Relaxed structures from a DFT study of Hf on Al's site next to Sc on Al's site in AlN (P63mc)

They can include metastable forms and reference structures, such as a clean host or a free molecule. Learned potentials proposed many of the starting structures, and made any amorphous part.

A periodic cell (Al148HfN150Sc, charge +1), relaxed in HSE06:
300
Lattice="15.5237 0 0 -7.7618 13.4439 0 0 0 14.9044" pbc="T T T"
Al 7.751 4.497 -0.001
Al 6.217 7.154 -0.001
N 0.003 1.795 1.894
N 3.098 1.797 1.894
N 6.185 1.819 1.892
N 9.309 1.794 1.898
N 12.439 1.82 1.893
N -1.549 4.481 1.896
N 1.552 4.474 1.894
N 4.653 4.479 1.893
N 7.757 4.485 1.899
N 10.866 4.483 1.896
N -0.012 7.134 1.894
N 3.115 7.136 1.892
N -3.105 7.169 1.896
N 6.209 7.165 1.899
N 9.313 7.17 1.895
N 1.55 9.702 1.851
N -4.658 9.86 1.896
N -1.547 9.862 1.897
N 4.656 9.855 1.898
N 7.763 9.859 1.896
N -6.209 12.552 1.896
N -3.143 12.556 1.894
N -0.138 12.625 1.851
N 3.216 12.613 1.926
N 6.243 12.552 1.893
Hf 1.532 11.64 2.427
Al 1.551 0.899 2.482
Al 4.642 0.905 2.482
Al 13.982 0.903 2.483
Al 7.723 0.96 2.488
Al 10.897 0.966 2.501
Al 0.001 3.584 2.482
Al 3.102 3.584 2.482
Al 6.2 3.601 2.486
Al 9.312 3.6 2.486
Al 12.425 3.603 2.488
Al -1.564 6.26 2.487
Al 1.552 6.257 2.482
Al 4.666 6.258 2.486
Al 7.764 6.276 2.485
Al 10.864 6.277 2.481
Al -0.039 8.895 2.489
Al 3.141 8.898 2.488
Al -3.114 8.958 2.481
Al 6.221 8.954 2.486
Al 9.315 8.96 2.481
Al -4.676 11.65 2.487
Al 4.732 11.644 2.501
Al 7.78 11.649 2.488
Al -1.631 11.652 2.489
N 1.552 0.896 4.38
N 4.656 0.897 4.38
N 7.76 0.897 4.384
N 10.867 0.905 4.393
N 13.969 0.895 4.384
N -0.001 3.585 4.38
N 3.104 3.586 4.38
N 6.208 3.587 4.382
N 9.313 3.585 4.383
N 12.418 3.588 4.384
N -1.555 6.274 4.383
N 1.552 6.274 4.38
N 4.658 6.273 4.382
N 7.762 6.275 4.381
N 10.866 6.275 4.378
N -3.104 8.964 4.378
N 0 8.961 4.383
N 3.104 8.962 4.384
N 6.208 8.962 4.383
N 9.314 8.962 4.378
N 4.665 11.649 4.393
N -4.659 11.65 4.383
N -1.555 11.653 4.383
N 7.764 11.65 4.384
N 1.547 11.649 4.467
Al 0.002 1.794 4.967
Al 3.101 1.795 4.967
Al 6.201 1.8 4.974
Al 9.313 1.8 4.982
Al 12.426 1.802 4.981
Al -1.551 4.481 4.97
Al 1.552 4.479 4.967
Al 4.655 4.481 4.97
Al 7.76 4.485 4.969
Al 10.866 4.486 4.969
Al -3.108 7.17 4.968
Al -0.003 7.159 4.974
Al 3.106 7.159 4.974
Al 6.211 7.168 4.969
Al 9.314 7.171 4.967
Al 1.551 9.82 5.018
Al -4.659 9.857 4.968
Al -1.558 9.856 4.975
Al 4.663 9.855 4.982
Al 7.765 9.857 4.969
Al -6.209 12.55 4.97
Al 6.22 12.55 4.981
Al -3.116 12.552 4.974
Al -0.035 12.567 5.018
Al 3.137 12.567 5.006
N 0 1.793 6.862
N 3.104 1.793 6.863
N 6.209 1.793 6.867
N 9.314 1.79 6.878
N 12.417 1.793 6.875
N -1.552 4.482 6.864
N 1.552 4.482 6.863
N 4.656 4.481 6.865
N 7.761 4.482 6.863
N 10.866 4.483 6.863
N -3.106 7.171 6.863
N 0 7.171 6.867
N 3.104 7.17 6.867
N 6.208 7.17 6.863
N 9.314 7.171 6.863
N -4.657 9.859 6.863
N -1.551 9.86 6.869
N 1.551 9.855 6.895
N 4.654 9.861 6.878
N 7.762 9.858 6.863
N -6.209 12.549 6.864
N -3.105 12.548 6.867
N -0.004 12.55 6.895
N 6.208 12.547 6.875
N 3.109 12.551 6.89
Al 1.552 0.898 7.45
Al 0.001 3.585 7.45
Al 7.763 6.275 7.449
Al 4.654 0.898 7.453
Al 7.757 0.904 7.468
Al 10.868 0.9 7.476
Al 13.976 0.899 7.452
Al 3.103 3.585 7.451
Al 6.208 3.588 7.451
Al 9.314 3.591 7.451
Al 12.418 3.591 7.451
Al -1.555 6.273 7.451
Al 1.552 6.271 7.453
Al 4.658 6.272 7.451
Al 10.865 6.276 7.451
Al -3.109 8.961 7.452
Al -0.007 8.957 7.467
Al 3.109 8.955 7.468
Al 6.214 8.96 7.451
Al 9.315 8.962 7.451
Al -1.561 11.649 7.467
Al 7.766 11.649 7.451
Al -4.66 11.65 7.451
Al 1.555 11.654 7.476
Al 4.66 11.652 7.476
N 1.552 0.897 9.346
N 4.655 0.898 9.347
N 13.976 0.9 9.344
N 0 3.586 9.346
N 3.104 3.585 9.346
N 6.208 3.586 9.346
N 9.314 3.591 9.344
N 12.418 3.591 9.344
N -1.555 6.275 9.345
N 1.552 6.272 9.347
N 4.657 6.273 9.346
N 7.762 6.275 9.344
N 10.866 6.275 9.347
N -3.107 8.962 9.347
N 6.213 8.96 9.344
N 9.315 8.962 9.347
N 7.765 11.649 9.344
N -4.658 11.65 9.345
N 7.757 0.898 9.358
N 10.866 0.891 9.379
N -0.003 8.961 9.359
N 3.103 8.958 9.358
N -1.555 11.65 9.359
N 1.557 11.655 9.382
N 4.652 11.655 9.379
Al 0.004 1.795 9.934
Al 3.102 1.794 9.933
Al 6.201 1.798 9.935
Al 9.306 1.804 9.929
Al 12.431 1.802 9.927
Al -1.551 4.483 9.93
Al 1.552 4.479 9.933
Al 4.655 4.481 9.932
Al 7.76 4.485 9.931
Al 10.866 4.485 9.933
Al -3.107 7.17 9.933
Al -0.002 7.163 9.933
Al 3.105 7.162 9.935
Al 6.211 7.167 9.931
Al 9.314 7.17 9.933
Al 4.663 9.847 9.929
Al -4.659 9.858 9.933
Al -1.559 9.855 9.937
Al 1.551 9.851 9.943
Al 7.764 9.858 9.933
Al -6.208 12.549 9.93
Al -3.113 12.551 9.933
Al -0.008 12.551 9.943
Al 6.223 12.554 9.927
Al 3.105 12.548 9.983
N 0.004 1.795 11.831
N 3.103 1.795 11.83
N 6.201 1.798 11.831
N 9.298 1.812 11.817
N 12.438 1.809 11.815
N -1.547 4.485 11.824
N 1.553 4.48 11.83
N 4.654 4.48 11.828
N 7.756 4.486 11.826
N 10.866 4.484 11.831
N -3.106 7.17 11.83
N -0.001 7.16 11.826
N 3.104 7.161 11.831
N 6.21 7.164 11.826
N 9.313 7.17 11.83
N 1.548 9.845 11.845
N 4.665 9.836 11.817
N -4.658 9.859 11.83
N -1.559 9.856 11.832
N 7.763 9.858 11.831
N -6.205 12.551 11.824
N -3.115 12.553 11.826
N -0.015 12.552 11.845
N 6.233 12.557 11.815
N 3.104 12.548 11.94
Al 1.553 0.897 12.415
Al 4.651 0.899 12.415
Al 7.755 0.913 12.405
Al 13.978 0.901 12.412
Al 10.868 0.967 12.385
Al 0.001 3.587 12.415
Al 3.104 3.585 12.415
Al 6.206 3.591 12.414
Al 9.308 3.603 12.417
Al 12.425 3.6 12.413
Al -1.556 6.271 12.413
Al 1.551 6.268 12.415
Al 4.66 6.269 12.414
Al 7.762 6.275 12.416
Al 10.865 6.277 12.417
Al -0.018 8.943 12.407
Al 3.115 8.949 12.405
Al 6.221 8.949 12.417
Al -3.113 8.959 12.418
Al 9.315 8.961 12.417
Al -1.579 11.647 12.407
Al 1.506 11.626 12.425
Al 4.719 11.618 12.385
Al -4.662 11.651 12.413
Al 7.778 11.65 12.413
N 1.553 0.897 14.315
N 4.652 0.899 14.316
N 7.758 0.916 14.306
N 13.969 0.896 14.316
N 10.87 1.091 14.259
N 0.001 3.586 14.315
N 3.104 3.585 14.313
N 6.206 3.593 14.312
N 9.298 3.625 14.315
N 12.434 3.627 14.309
N -1.559 6.272 14.31
N 1.552 6.269 14.316
N 4.662 6.268 14.312
N 7.764 6.276 14.314
N 10.865 6.281 14.314
N -0.035 8.921 14.302
N 6.235 8.929 14.315
N -3.113 8.959 14.317
N 3.12 8.95 14.306
N 9.319 8.959 14.314
N -4.662 11.648 14.31
N -1.606 11.643 14.302
N 4.827 11.558 14.259
N 7.805 11.645 14.309
N 1.412 11.571 14.356
Sc 3.157 12.578 14.734
Al 1.524 9.766 14.847
Al -0.095 12.571 14.847
Al 0.004 1.796 14.9
Al 3.1 1.797 14.9
Al 6.195 1.809 14.896
Al 9.296 1.849 14.895
Al 12.445 1.855 14.897
Al -1.543 4.493 14.902
Al 1.554 4.476 14.9
Al 4.653 4.48 14.899
Al 10.867 4.494 14.897
Al -0.012 7.142 14.898
Al -3.107 7.168 14.899
Al 3.111 7.15 14.896
Al 9.314 7.171 14.899
Al 4.697 9.816 14.895
Al -4.661 9.858 14.899
Al -1.566 9.852 14.891
Al 7.773 9.854 14.897
Al 6.276 12.54 14.897
Al -6.195 12.551 14.902
Al -3.135 12.553 14.898

A periodic cell (Al148HfN150Sc, net moment 1 μB), relaxed in HSE06:
300
Lattice="15.5237 0 0 -7.7618 13.4439 0 0 0 14.9044" pbc="T T T"
Al 6.203 1.796 -0.001
Al 9.299 1.808 0
Al 1.551 4.478 0.002
Al 4.654 4.475 -0.001
Al 7.767 4.462 0.002
Al 10.859 4.49 0
Al 3.072 7.131 0
Al 9.324 7.162 0
Al -1.569 9.862 -0.001
Al 7.8 9.862 0.006
Al -3.09 12.554 0.002
Al -0.026 12.556 0.002
N 0.003 1.801 1.9
N 3.105 1.794 1.898
N 6.208 1.794 1.897
N 9.312 1.792 1.9
N 12.416 1.798 1.901
N -1.553 4.482 1.897
N 1.554 4.482 1.9
N 4.657 4.483 1.898
N 7.76 4.477 1.9
N 10.863 4.482 1.899
N -3.105 7.17 1.897
N -0.001 7.17 1.898
N 3.099 7.165 1.9
N 6.213 7.17 1.895
N 9.316 7.164 1.902
N 7.777 9.848 1.922
N -4.651 9.86 1.9
N -1.555 9.862 1.899
N 1.548 9.857 1.899
N -6.204 12.546 1.898
N -0.002 12.55 1.901
N 3.107 12.544 1.894
N -3.1 12.552 1.901
N 4.645 9.836 2.03
N 6.221 12.565 2.064
Al 1.55 0.896 2.483
Al 4.656 0.898 2.484
Al 7.759 0.898 2.484
Al 10.869 0.899 2.486
Al 13.975 0.923 2.52
Al 0 3.589 2.486
Al 3.104 3.584 2.484
Al 6.208 3.584 2.485
Al 9.315 3.584 2.486
Al 12.417 3.589 2.483
Al -1.554 6.273 2.482
Al 1.545 6.268 2.489
Al 4.656 6.273 2.487
Al 7.768 6.267 2.488
Al 10.869 6.272 2.485
Al 3.067 8.939 2.532
Al 6.245 8.948 2.54
Al -3.103 8.962 2.484
Al -0.009 8.961 2.486
Al 9.33 8.955 2.492
Al 7.778 11.643 2.527
Al -4.652 11.652 2.486
Al -1.553 11.652 2.487
Al 1.55 11.652 2.489
Al 4.662 11.669 2.551
N 1.552 0.897 4.384
N 4.657 0.898 4.381
N 7.76 0.897 4.38
N 10.866 0.895 4.386
N 13.972 0.919 4.415
N 0.001 3.59 4.383
N 3.105 3.586 4.381
N 6.208 3.585 4.381
N 9.314 3.585 4.382
N 12.417 3.589 4.382
N -1.552 6.274 4.38
N 1.551 6.273 4.385
N 4.657 6.276 4.386
N 7.762 6.271 4.384
N 10.869 6.273 4.381
N -3.102 8.961 4.381
N -0.003 8.962 4.383
N 3.09 8.953 4.415
N 6.219 8.955 4.42
N 9.322 8.957 4.391
N 7.779 11.642 4.42
N -4.652 11.652 4.383
N -1.552 11.651 4.382
N 1.551 11.65 4.388
N 4.643 11.651 4.433
Al 0.005 1.801 4.978
Al 3.105 1.793 4.965
Al 6.208 1.793 4.967
Al 9.312 1.794 4.965
Al 12.416 1.801 4.978
Al -1.553 4.483 4.967
Al 1.552 4.481 4.969
Al 4.656 4.479 4.967
Al 7.762 4.478 4.967
Al 10.866 4.482 4.967
Al -3.104 7.17 4.967
Al -0.003 7.169 4.969
Al 3.1 7.161 4.984
Al 6.212 7.16 4.984
Al 9.318 7.166 4.969
Al -4.651 9.859 4.968
Al -1.554 9.859 4.968
Al 1.542 9.859 4.982
Al 4.653 9.853 4.983
Al 7.776 9.854 4.993
Al -3.103 12.55 4.966
Al -0.004 12.55 4.966
Al -6.199 12.55 4.979
Al 3.096 12.552 4.99
Al 6.214 12.555 4.964
N 0.004 1.797 6.872
N 3.107 1.795 6.861
N 6.208 1.793 6.863
N 9.31 1.795 6.86
N 12.416 1.798 6.871
N -1.553 4.483 6.864
N 1.553 4.482 6.865
N 4.657 4.479 6.862
N 7.761 4.479 6.862
N 10.866 4.482 6.863
N -3.104 7.17 6.864
N -0.002 7.17 6.865
N 3.103 7.166 6.877
N 6.21 7.163 6.877
N 9.316 7.166 6.863
N -4.653 9.859 6.862
N -1.553 9.859 6.864
N 1.548 9.858 6.875
N 4.656 9.855 6.882
N 7.766 9.855 6.885
N -3.103 12.55 6.862
N 3.1 12.55 6.884
N 6.21 12.549 6.871
N -6.202 12.551 6.872
N -0.004 12.55 6.86
Al 1.557 0.901 7.45
Al 4.657 0.897 7.449
Al 7.759 0.898 7.448
Al 10.862 0.905 7.447
Al 13.971 0.899 7.449
Al 6.209 3.584 7.449
Al 9.314 3.585 7.448
Al 7.768 6.269 7.45
Al 9.324 8.957 7.449
Al -4.651 11.65 7.449
Al -1.554 11.652 7.449
Al 1.542 11.652 7.449
Al 7.765 11.656 7.449
Al -0.001 3.589 7.452
Al 3.104 3.584 7.45
Al 12.418 3.589 7.452
Al -1.554 6.273 7.452
Al 1.547 6.271 7.454
Al 4.655 6.267 7.453
Al 10.868 6.273 7.451
Al -3.104 8.962 7.451
Al -0.006 8.96 7.453
Al 3.101 8.961 7.458
Al 6.209 8.958 7.456
Al 4.66 11.652 7.457
N 1.557 0.903 9.34
N 4.656 0.898 9.345
N 7.759 0.898 9.344
N 10.86 0.908 9.334
N 13.971 0.899 9.349
N -0.002 3.59 9.345
N 3.104 3.585 9.346
N 6.208 3.585 9.346
N 9.314 3.586 9.343
N 12.419 3.59 9.346
N -1.554 6.274 9.349
N 1.547 6.272 9.348
N 4.653 6.267 9.344
N 7.769 6.268 9.342
N 10.869 6.273 9.347
N -3.104 8.961 9.347
N -0.006 8.96 9.348
N 9.326 8.956 9.339
N -4.649 11.648 9.341
N -1.554 11.651 9.344
N 1.538 11.65 9.337
N 7.767 11.656 9.346
N 3.101 8.961 9.359
N 6.209 8.956 9.355
N 4.658 11.65 9.369
Al 0.004 1.797 9.926
Al 3.106 1.794 9.934
Al 6.207 1.793 9.933
Al 9.309 1.796 9.931
Al 12.414 1.798 9.925
Al -1.554 4.482 9.936
Al 1.551 4.48 9.933
Al 4.656 4.477 9.935
Al 7.763 4.477 9.931
Al 10.866 4.482 9.933
Al -3.105 7.17 9.935
Al -0.004 7.169 9.936
Al 3.101 7.161 9.927
Al 6.212 7.152 9.916
Al 9.318 7.168 9.934
Al 4.657 9.85 9.938
Al -4.654 9.859 9.934
Al -1.556 9.86 9.934
Al 1.541 9.863 9.926
Al 7.777 9.856 9.905
Al -3.104 12.549 9.932
Al -6.196 12.555 9.917
Al -0.008 12.551 9.931
Al 3.084 12.561 9.9
Al 6.22 12.555 9.938
N 0.011 1.801 11.816
N 3.108 1.796 11.831
N 6.206 1.795 11.83
N 9.303 1.799 11.826
N 12.405 1.8 11.816
N -1.554 4.481 11.833
N 1.553 4.48 11.828
N 4.655 4.477 11.832
N 7.761 4.473 11.826
N 10.863 4.483 11.829
N 6.214 7.136 11.805
N -3.105 7.17 11.832
N -0.002 7.171 11.833
N 3.101 7.155 11.822
N 9.316 7.167 11.831
N 7.785 9.848 11.787
N -4.654 9.861 11.831
N -1.558 9.862 11.83
N 1.537 9.867 11.821
N -6.181 12.561 11.801
N -3.1 12.552 11.826
N -0.012 12.554 11.827
N 3.06 12.574 11.777
N 4.661 9.84 11.862
N 6.224 12.552 11.851
Al 6.26 8.925 12.342
Al 4.611 11.686 12.319
Al 1.554 0.899 12.413
Al 4.656 0.897 12.417
Al 7.756 0.9 12.416
Al 10.855 0.908 12.408
Al 13.971 0.933 12.409
Al 0 3.587 12.419
Al 3.102 3.584 12.418
Al 6.209 3.584 12.416
Al 9.313 3.586 12.416
Al 12.414 3.589 12.42
Al -1.556 6.273 12.42
Al 1.545 6.267 12.417
Al 4.657 6.268 12.411
Al 7.771 6.259 12.412
Al 10.868 6.273 12.42
Al 3.066 8.943 12.386
Al -3.106 8.962 12.42
Al -0.012 8.963 12.418
Al 9.324 8.959 12.426
Al 7.813 11.636 12.374
Al -4.647 11.654 12.416
Al -1.557 11.654 12.417
Al 1.537 11.66 12.41
N 6.358 8.834 14.225
N 7.957 11.583 14.228
N 4.447 11.734 14.159
N 1.556 0.904 14.316
N 4.657 0.901 14.317
N 7.753 0.903 14.317
N 10.842 0.934 14.31
N 13.968 1.048 14.273
N 0.009 3.61 14.315
N 3.105 3.587 14.318
N 6.207 3.586 14.317
N 9.312 3.587 14.315
N 12.403 3.615 14.316
N 7.788 6.234 14.312
N -1.557 6.275 14.317
N 1.534 6.256 14.314
N 4.653 6.272 14.317
N 10.87 6.273 14.316
N 2.978 8.896 14.278
N 9.346 8.941 14.324
N -3.105 8.959 14.316
N -0.035 8.958 14.315
N -4.608 11.651 14.314
N -1.557 11.652 14.316
N 1.5 11.654 14.313
Al 0.004 1.826 14.9
Al 3.105 1.796 14.903
Al 12.41 1.827 14.897
Al -1.556 4.484 14.9
Al 6.247 7.097 14.898
Al -3.106 7.17 14.902
Al -0.01 7.167 14.901
Al -4.648 9.859 14.902
Al 1.496 9.86 14.9
Hf 4.733 9.871 14.874
Al -6.147 12.549 14.895
Sc 6.236 12.485 14.879
Al 3.015 12.601 14.894

A periodic cell (Al148HfN150Sc, charge -1, net moment 2 μB), relaxed in HSE06:
300
Lattice="15.5237 0 0 -7.7618 13.4439 0 0 0 14.9044" pbc="T T T"
Al 0.007 1.836 0.006
Al 3.101 1.791 0.005
Al 6.203 1.795 0.002
Al 12.406 1.807 0.014
Al -1.556 4.482 -0.001
Al 1.556 4.489 0.004
Al 4.656 4.476 0.002
Al 7.757 4.479 0
Al 10.857 4.489 0.004
Al 3.091 7.145 0.001
Al -3.108 7.169 0
Al 9.315 7.159 0.004
Al 7.767 9.842 0.014
Al -4.66 9.856 -0.001
Al -6.168 12.533 0.006
Al -3.097 12.548 0.004
Al -0.029 12.549 0.001
N 4.639 9.615 1.844
N 2.884 12.656 1.844
N 3.111 1.797 1.903
N 6.203 1.798 1.899
N 9.285 1.832 1.894
N 12.416 1.808 1.923
N 0.041 1.86 1.904
N -1.553 4.49 1.904
N 1.56 4.489 1.902
N 4.658 4.474 1.899
N 7.758 4.48 1.899
N 10.861 4.489 1.905
N 3.083 7.122 1.899
N 6.229 7.126 1.894
N -3.106 7.17 1.9
N -0.003 7.169 1.899
N 9.317 7.162 1.905
N 7.773 9.85 1.923
N -4.65 9.855 1.904
N -1.556 9.858 1.899
N 1.549 9.858 1.895
N -6.131 12.551 1.904
N -3.095 12.552 1.902
N -0.053 12.554 1.899
Hf 4.7 11.677 2.142
N 6.48 12.705 2.086
Al 1.554 0.898 2.486
Al 4.656 0.897 2.485
Al 7.754 0.901 2.48
Al 10.83 0.944 2.486
Al 14.026 0.991 2.538
Al 0.013 3.617 2.495
Al 3.105 3.585 2.485
Al 6.208 3.585 2.484
Al 9.306 3.601 2.49
Al 12.415 3.6 2.493
Al -1.555 6.278 2.486
Al 1.541 6.263 2.492
Al 4.657 6.266 2.48
Al 7.771 6.26 2.49
Al 10.869 6.276 2.49
Al 3.071 8.901 2.492
Al 6.232 8.908 2.486
Al -3.103 8.959 2.486
Al -0.005 8.961 2.48
Al 9.324 8.953 2.493
Al -4.624 11.647 2.495
Al -1.568 11.648 2.492
Al 1.481 11.654 2.492
Al 7.871 11.653 2.538
N 1.556 0.899 4.393
N 4.66 0.897 4.385
N 7.761 0.899 4.382
N 10.864 0.909 4.386
N 13.981 0.952 4.433
N 0.006 3.603 4.395
N 3.106 3.588 4.385
N 6.21 3.586 4.384
N 9.313 3.591 4.388
N 12.417 3.601 4.392
N -1.552 6.279 4.385
N 1.55 6.277 4.39
N 4.658 6.273 4.382
N 7.766 6.271 4.388
N 10.869 6.276 4.387
N -3.101 8.961 4.385
N -0.001 8.963 4.38
N 3.099 8.956 4.387
N 6.219 8.955 4.386
N 9.326 8.954 4.392
N -4.639 11.649 4.395
N -1.551 11.649 4.39
N 7.814 11.633 4.433
N 1.543 11.651 4.387
N 4.672 11.661 4.385
Al 4.663 9.873 4.947
Al 3.119 12.546 4.947
Al 6.229 12.56 4.915
Al 0.014 1.812 4.992
Al 3.108 1.795 4.969
Al 6.21 1.794 4.968
Al 9.311 1.796 4.97
Al 12.416 1.806 4.982
Al -1.551 4.488 4.974
Al 1.558 4.488 4.977
Al 4.658 4.482 4.968
Al 7.761 4.481 4.973
Al 10.865 4.487 4.973
Al -3.103 7.172 4.972
Al -0.001 7.173 4.97
Al 3.107 7.169 4.972
Al 6.21 7.167 4.97
Al 9.318 7.167 4.973
Al -4.651 9.857 4.974
Al -1.551 9.858 4.97
Al 1.552 9.86 4.967
Al 7.772 9.851 4.982
Al -3.097 12.55 4.977
Al -6.187 12.551 4.992
Al -0.001 12.551 4.972
N 6.22 12.555 6.848
N 0.01 1.802 6.886
N 3.11 1.796 6.866
N 6.209 1.795 6.865
N 9.31 1.796 6.866
N 12.415 1.799 6.88
N -1.552 4.486 6.87
N 1.556 4.485 6.872
N 4.658 4.481 6.865
N 7.76 4.481 6.869
N 10.865 4.485 6.869
N -3.104 7.171 6.87
N -0.001 7.172 6.868
N 3.106 7.168 6.867
N 6.21 7.165 6.866
N 9.316 7.168 6.869
N -4.653 9.858 6.87
N -1.552 9.858 6.868
N 1.55 9.858 6.864
N 4.658 9.858 6.857
N 7.765 9.853 6.88
N -6.197 12.553 6.886
N -3.1 12.55 6.872
N -0.002 12.551 6.867
N 3.104 12.55 6.857
Al 10.864 0.896 7.445
Al 13.974 0.892 7.446
Al 3.107 8.965 7.442
Al 6.207 8.961 7.445
Al 1.555 11.653 7.442
Al 4.669 11.659 7.429
Al 7.759 11.657 7.446
Al 1.56 0.901 7.459
Al 4.658 0.899 7.454
Al 7.76 0.898 7.45
Al 0.001 3.593 7.459
Al 3.107 3.586 7.454
Al 6.209 3.585 7.453
Al 9.314 3.587 7.452
Al 12.418 3.59 7.454
Al -1.552 6.276 7.457
Al 1.552 6.277 7.453
Al 4.657 6.272 7.45
Al 7.762 6.274 7.452
Al 10.867 6.275 7.457
Al -3.103 8.963 7.457
Al 0.001 8.964 7.453
Al 9.318 8.961 7.454
Al -4.651 11.65 7.459
Al -1.55 11.651 7.453
N 1.558 0.9 9.349
N 7.757 0.898 9.344
N 10.859 0.899 9.339
N 6.208 3.585 9.349
N 9.313 3.588 9.347
N 12.418 3.592 9.346
N 1.549 6.274 9.347
N 4.656 6.27 9.344
N 7.763 6.272 9.347
N -0.003 8.961 9.348
N 3.101 8.96 9.338
N 6.207 8.956 9.339
N 9.319 8.959 9.346
N -1.555 11.649 9.347
N 1.547 11.65 9.338
N 4.659 11.653 9.343
N 4.656 0.897 9.35
N 13.971 0.89 9.356
N -0.002 3.591 9.351
N 3.105 3.585 9.35
N -1.554 6.275 9.353
N 10.867 6.275 9.352
N -3.105 8.962 9.353
N -4.653 11.647 9.351
N 7.755 11.655 9.356
Al 0.003 1.795 9.928
Al 3.104 1.793 9.942
Al 6.207 1.793 9.937
Al 9.309 1.794 9.929
Al 12.414 1.796 9.92
Al -1.555 4.482 9.941
Al 1.552 4.482 9.936
Al 4.655 4.481 9.937
Al 7.76 4.481 9.935
Al 10.866 4.482 9.938
Al -3.106 7.17 9.941
Al -0.001 7.171 9.938
Al 3.104 7.168 9.928
Al 6.208 7.166 9.929
Al 9.314 7.17 9.938
Al -4.659 9.857 9.941
Al -1.553 9.859 9.938
Al 1.551 9.859 9.927
Al 4.655 9.855 9.92
Al 7.762 9.854 9.92
Al -3.105 12.548 9.936
Al -0.003 12.549 9.928
Al 3.1 12.549 9.92
Al -6.207 12.55 9.928
Al 6.203 12.545 9.966
N 0.01 1.801 11.814
N 3.104 1.793 11.837
N 6.204 1.793 11.833
N 9.301 1.799 11.822
N 12.404 1.806 11.805
N -1.557 4.481 11.837
N 1.553 4.481 11.829
N 4.655 4.477 11.833
N 7.757 4.479 11.83
N 10.862 4.484 11.832
N -3.107 7.169 11.837
N -0.003 7.169 11.833
N 3.101 7.157 11.819
N 6.207 7.156 11.822
N 9.313 7.166 11.832
N 4.651 9.835 11.81
N 7.765 9.84 11.805
N -4.66 9.856 11.837
N -1.556 9.858 11.833
N 1.546 9.856 11.82
N -3.105 12.55 11.829
N -6.198 12.554 11.814
N -0.014 12.552 11.819
N 3.08 12.556 11.81
N 6.193 12.539 11.901
Al 1.547 0.894 12.422
Al 4.654 0.895 12.422
Al 7.757 0.896 12.417
Al 10.86 0.907 12.398
Al 13.966 0.94 12.409
Al 0.001 3.588 12.422
Al 3.101 3.584 12.422
Al 6.207 3.584 12.42
Al 9.31 3.587 12.417
Al 12.412 3.585 12.43
Al -1.555 6.273 12.425
Al 1.55 6.27 12.418
Al 4.654 6.271 12.417
Al 7.761 6.27 12.417
Al 10.864 6.273 12.424
Al 3.094 8.948 12.408
Al -3.108 8.962 12.425
Al -0.003 8.962 12.422
Al 6.215 8.952 12.398
Al 9.31 8.958 12.43
Al 4.596 11.617 12.426
Al 7.796 11.626 12.409
Al -4.655 11.652 12.422
Al -1.558 11.652 12.418
Al 1.533 11.65 12.408
N 1.55 0.896 14.323
N 4.655 0.898 14.32
N 7.751 0.9 14.317
N 10.847 0.931 14.285
N 13.971 1.092 14.26
N 0.014 3.622 14.314
N 3.104 3.584 14.32
N 6.207 3.584 14.317
N 9.306 3.594 14.313
N 12.398 3.611 14.326
N -1.556 6.277 14.32
N 1.543 6.266 14.311
N 4.654 6.264 14.317
N 7.765 6.263 14.313
N 10.865 6.274 14.32
N 3.065 8.903 14.292
N 6.229 8.929 14.285
N 9.326 8.933 14.326
N -3.105 8.959 14.32
N -0.008 8.959 14.318
N 4.419 11.515 14.286
N -4.619 11.647 14.314
N -1.564 11.648 14.311
N 1.481 11.648 14.292
N 7.93 11.555 14.26
Al 9.301 1.805 14.9
Al -0.002 7.169 14.902
Al 6.214 7.154 14.9
Al 4.643 9.765 14.862
Al -1.555 9.859 14.902
Al 1.555 9.861 14.889
Sc 6.197 12.541 14.862
Al 3.016 12.584 14.862
